Calculated properties

formula & system & theory & remark & Eth (thermochemical, 0 K) [eV] \\
\hline
the gas-phase dissociative ionization e⁻ + GeCl3(NHMe) → GeCl2(NHMe)⁺ + Cl + 2 e⁻ & - & r2SCAN-D4//ωB97X-D3(BJ) & not checked against measurements & 11.31 \\
gas-phase electron-impact dissociative ionization e + B2Br4 → BBr2⁺ + BBr2 + 2e & parent molecule: diboron tetrabromide & r2SCAN-D4//ωB97X-D3(BJ) & not checked against measurements & 11.21 \\
the gas-phase dissociative electron attachment e⁻ + FeCpCl(CO) → FeCl(CO)⁻ + Cp & - & B2GP-PLYP-D3(BJ)//ωB97X-D3(BJ) & not checked against measurements; a ground state's spin is unsure & 1.29 \\
gas-phase dissociative ionization e⁻ + Ir(iPr-amd)(CO)2 → Ir(CO)2 + iPr-amd⁺ (rearranged) + 2 e⁻ & iPr-amd: N,N'-diisopropylacetamidinato & B2GP-PLYP-D3(BJ)//ωB97X-D3(BJ) & not checked against measurements & 10.27 \\
gas-phase dissociative attachment (e + W(NH3) → NH3 + W⁻) & - & CCSD(T)//ωB97X-D3(BJ) & not checked against measurements & -0.04 \\
gas-phase dissociative electron attachment e⁻ + MnMe(CO)2 → MnMe(CO)⁻ + CO & - & PBE0-D3(BJ)//ωB97X-D3(BJ) & not checked against measurements & 0.09 \\
gas-phase dissociative electron attachment e⁻ + HfH(vinyl)3 → HfH(vinyl)2 + C2H3⁻ & - & B2GP-PLYP-D3(BJ)//ωB97X-D3(BJ) & not checked against measurements & 3.24 \\
the gas-phase dissociative electron attachment e⁻ + AlCl2(NCO) → AlCl2⁻ + NCO & - & CCSD(T)//ωB97X-D3(BJ) & not checked against measurements & 2.87 \\
the gas-phase ion-pair formation e⁻ + SiMeBr3 → SiBr3⁻ + CH3⁺ + e⁻ & - & B2GP-PLYP-D3(BJ)//ωB97X-D3(BJ) & not checked against measurements & 10.48 \\
the gas-phase dissociative ionization e⁻ + SiHBr2 → SiBr2 + H⁺ + 2 e⁻ & - & CCSD(T)//ωB97X-D3(BJ) & not checked against measurements & 15.61 \\
gas-phase dissociative attachment (e + Si(NH2)4 → NH2 + Si(NH2)3⁻) & - & r2SCAN-D4//ωB97X-D3(BJ) & not checked against measurements & 3.98 \\
the gas-phase dissociative electron attachment e⁻ + Bi(OH) → Bi⁻ + OH & - & ωB97M-V//ωB97X-D3(BJ) & not checked against measurements & 1.62 \\
gas-phase ion-pair formation e⁻ + ScCl2(NEtMe) → ScCl(NEtMe)⁺ + Cl⁻ + e⁻ & - & B2GP-PLYP-D3(BJ)//ωB97X-D3(BJ) & not checked against measurements & 7.57 \\
the gas-phase dissociative electron attachment e⁻ + SiPh(OMe)3 → SiPh(OMe)2⁻ + OCH3 & - & ωB97M-V//ωB97X-D3(BJ) & not checked against measurements & 3.72 \\
gas-phase dissociative electron attachment e⁻ + InMe2(OSiH3) → InMe(OSiH3)⁻ + CH3 & - & B2GP-PLYP-D3(BJ)//ωB97X-D3(BJ) & not checked against measurements & 0.55 \\
loss of H⁻ from AsH2 on gas-phase electron attachment to leave neutral AsH & - & B2GP-PLYP-D3(BJ)//ωB97X-D3(BJ) & not checked against measurements & 2.34 \\
the gas-phase dissociative electron attachment e⁻ + Mo(C2H4) → Mo⁻ + C2H4 & - & ωB97M-V//ωB97X-D3(BJ) & not checked against measurements & 0.09 \\
gas-phase dissociative ionization e⁻ + InMe2(SH) → InMe(SH)⁺ + CH3 + 2 e⁻ & - & ωB97M-V//ωB97X-D3(BJ) & not checked against measurements & 9.23 \\
gas-phase electron-impact dissociative ionization MoFCl3 + e⁻ → F⁺ + MoCl3 + 2e⁻ & - & B2GP-PLYP-D3(BJ)//ωB97X-D3(BJ) & not checked against measurements & 22.02 \\
the gas-phase dissociative electron attachment e⁻ + SnH2Et2 → SnHEt2⁻ + H & - & B2GP-PLYP-D3(BJ)//ωB97X-D3(BJ) & not checked against measurements & 1.50 \\
the gas-phase ion-pair formation e⁻ + MeOCH2CH2OMe → CH3OCH2CH2⁺ (rearranged) + OCH3⁻ + e⁻ & parent molecule: 1,2-dimethoxyethane & PBE0-D3(BJ)//ωB97X-D3(BJ) & not checked against measurements & 8.00 \\
the gas-phase dissociative electron attachment e⁻ + WO2Cl2 → WOCl2⁻ + O & - & r2SCAN-D4//ωB97X-D3(BJ) & not checked against measurements & 5.51 \\
gas-phase dissociative electron attachment e⁻ + SbCl2(SMe) → SbCl(SMe) + Cl⁻ & - & B2GP-PLYP-D3(BJ)//ωB97X-D3(BJ) & not checked against measurements & -0.15 \\
gas-phase dissociative electron attachment e⁻ + Mo(NtBu)(NH2) → Mo(NH2) + NtBu⁻ & - & PBE0-D3(BJ)//ωB97X-D3(BJ) & not checked against measurements; a structure keeps a stray imaginary mode & 4.32 \\